Relaxed structures from a DFT study of an ordered monolayer of the carboxylic acid C13H26O2 (R-COOH → RCOO* + ½ H2, R = dodecyl) on bare Pt(111)

They can include metastable forms, forms that only their symmetry keeps from distorting, and reference structures, such as a clean host or a free molecule. Many lattices were held, and may come from another functional. Learned potentials proposed many of the starting structures, and made any amorphous part.

A slab (13 C, 25 H, 2 O and 12 Pt atoms), relaxed in rev-vdW-DF2 with the first 6 atoms held:
52
Lattice="-4.1634 2.4037 0 0 -4.8075 0 0 0 42" pbc="T T F"
Pt 0 -3.205 1
Pt -1.388 -0.801 1
Pt -2.776 1.603 1
Pt -2.776 -1.603 3.266
Pt 0 -1.603 3.266
Pt -1.388 0.801 3.266
Pt -0.004 -0.011 5.521
Pt -1.368 -2.401 5.569
Pt -2.776 -0.04 5.559
Pt -2.762 1.546 7.775
Pt -4.139 -0.872 7.871
Pt -1.359 -0.866 7.894
O -0.143 -3.417 9.964
O -1.304 -0.586 10.01
C -0.804 0.462 10.539
C -1.08 -4.141 12.016
H -4.111 0.08 12.145
H -2.087 1.128 12.054
H -1.177 -0.321 12.497
C -0.077 -3.246 12.736
H -3.251 -1.337 12.751
H -1.512 -2.412 14.118
C -0.52 -2.903 14.157
H -3.54 1.329 14.296
H -0.669 -3.831 14.743
C -3.707 0.413 14.895
H -2.72 -0.085 14.966
H -1.011 -1.112 16.218
C -0.02 -1.601 16.294
H -3.051 -2.168 16.431
H -0.183 -2.516 16.895
C -3.222 1.728 17.035
H -2.235 1.235 17.122
H -0.54 0.215 18.335
C -3.716 2.125 18.425
H -2.583 -0.847 18.582
H -3.893 1.212 19.026
C -2.762 -1.761 19.179
H -1.775 -2.255 19.274
H -0.091 -3.279 20.47
C -3.271 -1.376 20.567
H -2.124 0.451 20.77
H -3.461 -2.295 21.153
C -2.32 -0.474 21.348
H -1.34 -0.98 21.446
H -3.814 0.411 22.63
C -2.844 -0.109 22.736
H -1.656 -3.11 23.016
H -3.061 -1.037 23.295
C -1.885 0.758 23.545
H -0.929 0.236 23.718
H -2.307 1.019 24.528

A slab (13 C, 25 H, 2 O and 12 Pt atoms), relaxed in rev-vdW-DF2 with the first 6 atoms held:
52
Lattice="-4.1634 2.4037 0 0 -4.8075 0 0 0 42" pbc="T T F"
Pt 0 -3.205 1
Pt -1.388 -0.801 1
Pt -2.776 1.603 1
Pt -2.776 -1.603 3.266
Pt 0 -1.603 3.266
Pt -1.388 0.801 3.266
Pt -1.372 -2.401 5.524
Pt -0.013 -4.792 5.57
Pt -2.767 -0.027 5.571
Pt -2.756 -3.201 7.779
Pt -4.151 -0.793 7.905
Pt -1.369 -0.804 7.89
O -0.129 -2.991 10.03
O -1.276 -1.003 9.99
C -0.733 -2.005 10.569
H -3.856 -2.542 12.14
C -0.82 -1.979 12.083
H -1.82 -1.588 12.331
H -0.743 -3.008 12.467
H -2.93 0.843 12.652
C -3.92 1.329 12.725
C -0.103 -0.76 14.184
H -1.098 -0.275 14.211
H -3.122 -1.334 14.323
H -0.216 -1.704 14.752
H -2.276 -2.757 14.945
C -3.267 -2.263 14.907
H -0.544 -3.814 16.274
C -3.715 -1.9 16.325
H -2.578 -0.067 16.483
H -3.87 1.981 16.911
C -2.75 -0.986 17.076
H -1.762 -1.481 17.158
H -0.072 -2.517 18.383
C -3.247 -0.606 18.471
H -2.117 -3.577 18.661
H -3.425 -1.526 19.06
C -2.301 0.309 19.246
H -1.315 -0.185 19.347
H -3.813 1.177 20.524
C -2.829 0.679 20.631
H -1.699 -2.297 20.871
H -3.025 -0.246 21.206
C -1.898 -3.227 21.438
H -0.915 -3.725 21.551
H -3.423 -2.36 22.695
C -2.452 -2.875 22.819
H -1.284 -1.061 23.132
H -2.675 1 23.367
C -1.514 -2.006 23.651
H -0.558 -2.521 23.838
H -1.954 -1.754 24.629

A slab (13 C, 25 H, 2 O and 12 Pt atoms), relaxed in rev-vdW-DF2 with the first 6 atoms held:
52
Lattice="-4.1634 2.4037 0 0 -4.8075 0 0 0 42" pbc="T T F"
Pt 0 -3.205 1
Pt -1.388 -0.801 1
Pt -2.776 1.603 1
Pt -2.776 -1.603 3.266
Pt 0 -1.603 3.266
Pt -1.388 0.801 3.266
Pt -2.785 -0.006 5.523
Pt -1.423 -2.393 5.563
Pt -0.009 -0.034 5.563
Pt -0.064 -3.239 7.776
Pt -1.468 -0.844 7.888
Pt -2.855 1.558 7.877
O -1.535 -0.604 10.003
O -2.681 1.385 9.969
C -2.084 0.412 10.543
H -0.058 -1.983 12.098
C -2.064 0.496 12.053
H -1.918 -3.251 12.309
H -1.207 -0.079 12.439
H -3.44 -1.095 12.586
C -3.377 0.005 12.678
C -3.478 0.44 14.141
H -3.398 1.544 14.184
H -1.471 -2.04 14.271
H -2.606 0.056 14.705
H -0.664 -3.491 14.88
C -0.596 -2.386 14.853
H -0.617 -0.723 16.233
C -0.688 -1.828 16.274
H -2.844 -1.895 16.428
H -3.973 0.241 16.858
C -1.963 -2.216 17.017
H -2.031 -3.319 17.084
H -1.974 -0.509 18.344
C -2.041 -1.612 18.419
H -0.032 -4.08 18.609
H -1.154 -1.925 19.002
C -3.304 -1.984 19.19
H -3.369 1.721 19.279
H -3.301 -0.254 20.486
C -3.359 -1.356 20.581
H -1.346 -3.835 20.82
H -2.457 -1.653 21.151
C -0.439 -4.129 21.385
H -0.493 -0.423 21.488
H -0.433 -2.385 22.657
C -0.469 -3.484 22.771
H -2.625 1.209 23.077
H -3.714 -1.357 23.319
C -1.693 0.939 23.598
H -1.722 -0.148 23.783
H -1.693 -3.362 24.576

A slab (26 C, 50 H, 4 O and 28 Pt atoms), relaxed in rev-vdW-DF2 with the first 14 atoms held:
108
Lattice="-9.7146 -2.4037 0 0 -4.8075 0 0 0 42" pbc="T T F"
Pt -6.939 -5.609 1
Pt -4.163 -5.609 1
Pt -8.327 -3.205 1
Pt -5.551 -3.205 1
Pt -2.776 -3.205 1
Pt 0 -3.205 1
Pt -1.388 -0.801 1
Pt -8.327 -6.41 3.266
Pt -6.939 -4.006 3.266
Pt -4.163 -4.006 3.266
Pt -1.388 -4.006 3.266
Pt -5.551 -1.603 3.266
Pt -2.776 -1.603 3.266
Pt 0 -1.603 3.266
Pt -5.566 -4.829 5.536
Pt -6.95 -2.403 5.518
Pt -4.153 -2.406 5.529
Pt -1.402 -2.39 5.535
Pt -8.323 -4.797 5.561
Pt -2.765 -4.775 5.595
Pt -0.016 -0.024 5.561
Pt -4.193 -5.619 7.823
Pt -5.537 -3.222 7.787
Pt -0.02 -3.214 7.779
Pt -6.929 -5.621 7.861
Pt -8.34 -3.208 7.851
Pt -2.796 -3.217 7.918
Pt -1.413 -0.82 7.915
O -8.194 -3.033 9.928
O -6.986 -5.885 9.966
O -2.697 -2.975 10.039
O -1.464 -1.04 10.033
C -7.516 -2.111 10.496
C -2.059 -2.019 10.599
H -6.161 -4.142 11.48
H -5.13 -2.745 11.824
C -7.263 -2.336 11.959
H -0.8 -3.893 12.068
C -6.052 -3.265 12.143
C -1.981 -2.078 12.115
H -9.559 -4.824 12.304
H -8.156 -2.818 12.385
H -7.101 -6.18 12.465
H -2.918 -2.529 12.48
H -1.914 -1.05 12.508
C -0.786 -2.922 12.598
H -4.873 -5.548 13.238
C -5.964 -3.71 13.598
H -3.851 -4.184 13.693
C -4.822 -4.67 13.91
H -6.922 -4.196 13.877
C -0.825 -3.154 14.116
H -9.406 -2.584 14.055
H -5.885 -2.823 14.257
H -8.43 -5.963 14.407
H -1.792 -3.621 14.384
C -9.402 -6.445 14.628
H -0.807 -2.18 14.644
H -3.731 -2.141 15.126
C -4.864 -5.119 15.368
H -5.835 -5.616 15.562
H -2.758 -0.745 15.6
C -3.731 -1.245 15.776
H -8.316 -3.804 15.918
H -4.854 -4.226 16.024
C -9.462 -6.785 16.119
H -0.714 -4.871 16.348
H -7.349 -2.395 16.358
C -8.317 -2.897 16.555
H -9.445 -5.857 16.721
H -2.682 -3.495 17.046
C -3.831 -1.672 17.238
H -4.805 -2.175 17.403
H -1.73 -2.088 17.524
C -2.702 -2.593 17.688
H -7.219 -5.135 17.783
H -3.85 -5.578 17.882
C -8.376 -3.319 18.024
H -9.34 -3.828 18.221
H -6.263 -3.73 18.261
C -7.229 -4.243 18.439
H -8.376 -2.419 18.668
H -1.655 -4.825 18.984
C -2.82 -3.009 19.152
H -3.791 -3.52 19.308
H -0.718 -3.408 19.46
C -1.687 -3.92 19.621
H -6.141 -1.693 19.674
H -2.854 -2.104 19.789
C -7.305 -4.687 19.901
H -8.27 -5.201 20.077
H -5.193 -5.094 20.159
C -6.161 -5.607 20.328
H -7.321 -3.794 20.555
H -0.617 -1.352 20.924
C -1.805 -4.336 21.087
H -2.774 -4.847 21.24
H -9.405 -2.329 21.432
C -0.662 -0.437 21.537
H -5.046 -3.048 21.579
H -1.837 -3.432 21.723
C -6.25 -6.047 21.79
H -7.213 -6.567 21.953
H -4.129 -1.631 22.129
C -5.098 -2.15 22.215
H -6.277 -5.152 22.439
H -0.768 -0.74 22.59
H -5.206 -2.483 23.259

A slab (26 C, 50 H, 4 O and 28 Pt atoms), relaxed in rev-vdW-DF2 with the first 14 atoms held:
108
Lattice="-5.5512 -4.8075 0 1.3878 -7.2112 0 0 0 42" pbc="T T F"
Pt -4.163 -10.416 1
Pt -2.776 -8.012 1
Pt 0 -8.012 1
Pt -4.163 -5.609 1
Pt -1.388 -5.609 1
Pt -2.776 -3.205 1
Pt 0 -3.205 1
Pt -4.163 -8.814 3.266
Pt -1.388 -8.814 3.266
Pt -2.776 -6.41 3.266
Pt 0 -6.41 3.266
Pt -4.163 -4.006 3.266
Pt -1.388 -4.006 3.266
Pt 0 -1.603 3.266
Pt -4.158 -7.223 5.491
Pt 1.378 -7.216 5.536
Pt -2.76 -4.801 5.528
Pt -2.778 -9.645 5.598
Pt -1.396 -7.193 5.601
Pt 0.01 -4.818 5.564
Pt -1.406 -2.374 5.559
Pt -4.176 -5.651 7.773
Pt -0.002 -3.195 7.786
Pt -4.197 -10.435 7.91
Pt -2.84 -8.025 7.856
Pt -0.024 -8.03 7.895
Pt -1.445 -5.625 7.891
Pt -2.817 -3.21 7.878
O -2.559 -3.265 9.944
O -4.214 -10.76 10.026
O 0.11 -7.888 9.986
O -1.455 -5.271 10.006
C -1.849 -4.164 10.507
C 0.72 -6.928 10.569
H 0.713 -4.189 11.449
H 0.227 -2.495 11.387
C -1.391 -3.851 11.91
C 0.091 -3.432 11.956
C 0.707 -6.976 12.087
H -3.086 -10.561 12.298
H -4.151 -5.081 12.325
H -2.026 -3.048 12.313
H 0.305 -7.954 12.396
H -0.013 -6.21 12.426
H -1.537 -4.751 12.531
C -4.852 -4.308 12.692
H -2.931 -8.564 13.147
H -3.258 -6.833 13.131
C 0.525 -3.263 13.413
C -3.54 -7.778 13.632
H -0.078 -2.464 13.887
H 0.265 -4.186 13.968
C -4.839 -4.291 14.223
H -3.074 -3.062 14.345
H -2.751 -4.792 14.363
H -4.153 -10.73 14.593
H -5.215 -5.254 14.617
C -3.435 -4.021 14.762
H -1.097 -8.2 15.005
H -1.425 -6.465 15.009
C -3.207 -7.703 15.124
C -1.742 -7.425 15.463
H -3.511 -8.653 15.606
H -3.838 -6.923 15.594
H -1.174 -4.465 16.209
H -1.511 -2.736 16.225
C -3.278 -3.98 16.28
H -2.553 -10.418 16.712
H -3.607 -4.941 16.721
C -1.825 -3.699 16.674
H 0.608 -7.86 16.949
C -1.506 -7.383 16.974
H 0.262 -6.13 16.968
H -1.829 -8.346 17.416
C -0.064 -7.099 17.392
H -2.169 -6.618 17.422
H 0.553 -4.124 18.019
H 0.197 -2.398 18.049
C -1.556 -3.661 18.177
C -0.09 -3.365 18.506
H -1.849 -4.627 18.631
H -2.204 -2.9 18.651
C 0.115 -7.082 18.911
H -4.708 -5.132 18.93
H -3.685 -10.619 18.962
H -0.208 -8.056 19.325
H -0.572 -6.333 19.349
C -4.009 -11.596 19.368
H -3.223 -8.588 19.828
H -3.586 -6.864 19.855
C 0.217 -3.328 20.003
C -3.867 -7.831 20.316
H -0.063 -4.296 20.459
H -0.428 -2.572 20.491
C -3.842 -11.59 20.889
H -3.096 -4.832 20.918
H -3.466 -3.099 20.965
H 1.023 -6.037 21.33
C -3.796 -4.086 21.327
H -0.001 -0.547 21.295
H -1.421 -8.253 21.671
H -1.779 -6.515 21.702
C -3.552 -7.788 21.814
C -2.083 -7.491 22.115
H -3.835 -8.753 22.271
H -4.19 -7.026 22.297
H -3.691 -4.094 22.424
H -1.888 -7.47 23.198

A slab (26 C, 50 H, 4 O and 28 Pt atoms), relaxed in rev-vdW-DF2 with the first 14 atoms held:
108
Lattice="-9.7146 -2.4037 0 0 -4.8075 0 0 0 42" pbc="T T F"
Pt -6.939 -5.609 1
Pt -4.163 -5.609 1
Pt -8.327 -3.205 1
Pt -5.551 -3.205 1
Pt -2.776 -3.205 1
Pt 0 -3.205 1
Pt -1.388 -0.801 1
Pt -8.327 -6.41 3.266
Pt -6.939 -4.006 3.266
Pt -4.163 -4.006 3.266
Pt -1.388 -4.006 3.266
Pt -5.551 -1.603 3.266
Pt -2.776 -1.603 3.266
Pt 0 -1.603 3.266
Pt -8.333 -4.794 5.521
Pt -5.536 -4.803 5.53
Pt -2.784 -4.786 5.531
Pt -6.951 -2.411 5.538
Pt -9.703 -7.194 5.563
Pt -4.149 -2.369 5.586
Pt -1.398 -2.418 5.566
Pt -6.924 -5.593 7.791
Pt -5.581 -3.182 7.818
Pt -1.403 -0.777 7.778
Pt -4.183 -5.586 7.905
Pt -8.317 -3.189 7.877
Pt -2.796 -3.191 7.91
Pt -0.005 -3.178 7.855
O -9.59 -5.415 9.93
O -4.095 -5.357 10.022
O -8.407 -3.444 9.994
O -2.89 -3.403 10.025
C -8.961 -4.468 10.516
C -3.49 -4.382 10.584
H -7.384 -6.24 11.592
C -8.82 -4.652 12.001
C -3.465 -4.419 12.101
H -2.274 -1.42 12.116
C -7.537 -5.434 12.334
H -9.697 -5.221 12.346
H -6.668 -4.755 12.252
H -4.41 -4.875 12.438
H -1.334 -4.748 12.371
H -8.815 -3.671 12.499
H -3.416 -3.385 12.484
C -2.284 -5.25 12.635
H -5.9 -2.499 13.489
H -8.442 -6.796 13.729
C -7.64 -6.031 13.735
H -1.21 -2.47 14.158
C -2.382 -0.657 14.151
C -6.355 -1.851 14.265
H -7.982 -5.258 14.447
H -3.354 -1.137 14.379
H -5.618 -5.859 14.475
H -0.286 -1.021 14.569
H -2.4 -4.483 14.668
C -1.26 -1.522 14.728
H -7.269 -3.516 15.283
H -4.721 -3.731 15.489
C -6.609 -2.663 15.534
H -0.236 -3.666 16.099
C -5.351 -3.187 16.221
C -1.418 -1.857 16.212
H -7.183 -2.048 16.253
H -2.392 -2.359 16.371
H -9.039 -4.647 16.62
H -4.742 -2.331 16.572
C -0.298 -2.76 16.736
H -1.451 -0.924 16.808
H -6.233 -4.985 17.029
C -5.674 -4.104 17.399
H -3.743 -5.079 17.492
H -9.011 -2.591 18.033
H -6.364 -3.579 18.089
C -4.448 -4.573 18.179
C -0.473 -3.184 18.194
H -1.449 -3.695 18.314
H -8.098 -5.993 18.596
H -3.907 -3.691 18.575
C -9.073 -6.51 18.692
H -0.52 -2.284 18.837
H -5.321 -1.595 18.933
C -4.802 -5.51 19.334
H -2.86 -1.649 19.495
H -5.533 -5.009 19.998
H -8.075 -3.964 19.993
C -9.263 -6.966 20.139
C -3.593 -1.146 20.157
H -0.52 -0.278 20.233
H -7.172 -2.549 20.544
H -3.076 -5.06 20.558
C -8.144 -3.071 20.644
H -9.333 -6.078 20.796
H -4.474 -2.969 20.912
C -3.955 -2.078 21.313
H -2.003 -3.035 21.5
H -7.099 -5.312 21.981
H -4.685 -1.571 21.971
C -8.331 -3.515 22.096
C -2.74 -2.513 22.132
H -9.293 -4.052 22.19
C -7.192 -4.403 22.597
H -6.227 -3.871 22.551
H -2.234 -1.641 22.58
H -8.418 -2.621 22.74
H -3.023 -3.193 22.952
H -7.35 -4.719 23.64

A slab (13 C, 25 H, 2 O and 16 Pt atoms), relaxed in rev-vdW-DF2 with the first 8 atoms held:
56
Lattice="-5.5512 0 0 0 -4.8075 0 0 0 42" pbc="T T F"
Pt -2.776 -3.205 1
Pt 0 -3.205 1
Pt -4.163 -0.801 1
Pt -1.388 -0.801 1
Pt -4.163 -4.006 3.266
Pt -1.388 -4.006 3.266
Pt -2.776 -1.603 3.266
Pt 0 -1.603 3.266
Pt -5.507 -0.041 5.524
Pt -2.742 -0.034 5.55
Pt -1.366 -2.469 5.552
Pt -4.113 -2.407 5.59
Pt -5.448 -3.307 7.819
Pt -1.254 -0.905 7.815
Pt -2.631 -3.321 7.905
Pt -4.051 -0.924 7.912
O -2.806 -3.494 10.005
O -4.075 -0.598 10.01
C -3.528 -4.391 10.56
H -4.897 -2.348 11.493
H -0.402 -3.74 11.769
C -3.832 -4.162 12.021
C -5.05 -3.224 12.148
H -2.951 -3.69 12.485
H -4.02 -0.319 12.52
H -0.73 -0.921 13.097
H -1.811 -2.266 13.448
C -5.255 -2.765 13.592
C -0.867 -1.787 13.772
H -4.324 -2.282 13.95
H -5.405 -3.642 14.251
H -2.083 -4.281 14.757
H -3.127 -0.843 15.146
C -1.011 -1.302 15.216
C -2.182 -0.343 15.436
H -0.07 -0.806 15.527
H -1.121 -2.175 15.888
H -3.395 -2.844 16.426
H -4.415 -4.222 16.846
C -2.294 -4.655 16.878
C -3.471 -3.708 17.115
H -1.352 -4.145 17.161
H -2.377 -0.716 17.56
H -4.69 -1.407 18.118
C -3.561 -3.205 18.556
H -0.135 -2.796 18.554
H -2.621 -2.682 18.816
C -4.745 -2.271 18.809
H -3.623 -4.07 19.243
H -0.481 -4.807 19.806
C -4.825 -1.765 20.25
H -1.423 -1.405 20.345
H -3.893 -1.223 20.496
C -0.479 -0.858 20.499
H -4.863 -2.63 20.938
H -0.488 -0.462 21.526

A slab (13 C, 25 H, 2 O and 16 Pt atoms), relaxed in rev-vdW-DF2 with the first 8 atoms held:
56
Lattice="2.7756 4.8075 0 -2.7756 4.8075 0 0 0 42" pbc="T T F"
Pt 0 1.603 1
Pt -1.388 4.006 1
Pt 1.388 4.006 1
Pt 0 6.41 1
Pt 0 3.205 3.266
Pt -1.388 5.609 3.266
Pt 1.388 5.609 3.266
Pt 0 8.012 3.266
Pt -0.002 0.057 5.531
Pt -1.388 2.455 5.545
Pt 0.005 4.864 5.533
Pt 1.389 2.432 5.61
Pt -1.383 4.188 7.815
Pt 1.394 4.184 7.812
Pt 0.014 1.797 7.912
Pt -0.002 6.601 7.926
O -0.234 1.585 10.006
O 0.251 6.366 10.033
C 1.407 6.171 10.546
H -2.15 4.725 11.655
H 0.823 4.614 11.821
C 1.423 5.539 11.927
C 0.041 0.4 12.459
H 0.853 6.185 12.619
H 0.582 1.333 12.704
H -0.796 3.491 13.404
H -0.551 8.165 13.401
C -0.014 9.095 13.678
C -1.406 3.927 14.221
H 2.16 4.754 14.483
H -0.879 4.852 14.529
H 0.553 2.169 15.139
H 0.806 6.83 15.083
C -1.45 2.952 15.397
C -0.07 2.595 15.95
H 0.704 8.188 16.208
H 0.446 3.523 16.27
H 2.14 5.494 16.801
H -0.89 5.643 16.88
C -0.122 1.615 17.122
C -1.521 6.067 17.686
H -0.75 2.041 17.928
H -1.008 6.995 18.011
H -2.092 4.157 18.528
H 0.429 4.308 18.623
C -1.58 5.084 18.856
C -0.207 4.728 19.427
H -2.212 5.508 19.66
H 0.302 5.654 19.76
H -0.772 2.814 20.258
H -1.011 7.777 20.377
C -0.267 3.74 20.593
C 1.113 3.4 21.156
H -0.904 4.16 21.393
H 1.615 4.303 21.543
H 1.05 2.673 21.981

A slab (13 C, 25 H, 2 O and 16 Pt atoms), relaxed in rev-vdW-DF2 with the first 8 atoms held:
56
Lattice="2.7756 4.8075 0 -2.7756 4.8075 0 0 0 42" pbc="T T F"
Pt 0 1.603 1
Pt -1.388 4.006 1
Pt 1.388 4.006 1
Pt 0 6.41 1
Pt 0 3.205 3.266
Pt -1.388 5.609 3.266
Pt 1.388 5.609 3.266
Pt 0 8.012 3.266
Pt -1.347 2.379 5.543
Pt -2.731 4.777 5.531
Pt -1.339 7.186 5.533
Pt 0.022 4.797 5.609
Pt 0.141 1.516 7.811
Pt 1.529 3.921 7.81
Pt -1.23 3.92 7.907
Pt 0.146 6.31 7.926
O -1.539 3.824 9.999
O 0.071 6.66 10.033
C 0.464 7.767 10.537
H 0.191 0.623 11.602
H 1.565 3.272 11.751
C -0.113 8.123 11.895
C -2.483 4.692 12.419
H 0.125 7.314 12.608
H -1.411 4.692 12.691
H -0.248 2.439 13.321
H 1.149 5.125 13.307
C 2.216 5.125 13.611
C -0.188 1.701 14.145
H 2.295 4.382 14.429
H 0.872 1.698 14.47
H -0.738 4.285 15.048
H 0.646 6.984 14.976
C -1.071 2.16 15.306
C -0.694 3.534 15.86
H 1.749 6.219 16.12
H 0.363 3.515 16.195
H 0.136 8.811 16.684
H -1.248 6.11 16.779
C -1.583 3.983 17.019
C -1.207 5.353 17.586
H -1.541 3.227 17.827
H -0.151 5.331 17.924
H -0.379 1.01 18.406
H 1.016 3.115 18.523
C -2.1 5.794 18.746
C 1.051 2.351 19.324
H -2.061 5.033 19.549
H -0.671 7.133 19.668
H -0.895 2.824 20.135
H 0.516 4.934 20.294
C 0.155 2.789 20.483
C 0.55 4.146 21.064
H 0.185 2.019 21.276
H 1.579 4.12 21.462
H -0.119 4.449 21.885
